First-principles data

According to r2SCAN ΔSCF on HSE06 geometries, a Si atom (bonded to 4 O at 1.60 to 1.62 Å; 6.0 Å into the amorphous SiO2 from the interface) in a stack of SiO₂ on (001) silicon (model 4) (remark: atoms' shifts narrowly missed their lab check; one small model of the interface; the frozen core made Si's shifts 12% too large in test molecules; includes this model's interface dipole) has a core-level shift (CLS) of Si 2p from its mean binding energy at interior sites of the silicon layer of 4.06 eV.